DFT results

| Crystal | Symmetry | Case | Theory | Electron affinity [eV] |
|---|---|---|---|---|
| manganese(II) fluorosulfate | #147 | nanosheet, 1 layer | LDA+U+SOC | 2.64 |
| Cu2 F8 Zr1(101) surface | #97 | 4.7 Å film | r2SCAN meta-GGA | 5.98 |
| Al1 O6 Sc1 Y2(010) surface | #14 | 5.5 Å film | HSE06 hybrid DFT | 2.13 |
| As1 Cu1 Ge1 Se1(11-20) surface | #160 | 7.9 Å film | HSE06 hybrid DFT | 4.61 |